Simulation summary

PET-MAD-S 1.6 (machine-learned potential) gives Y$_2$Ag$_2$SiGe (P$\bar{6}$m2) (1:1 superlattice) a Debye temperature from elastic constants of 319.6 K.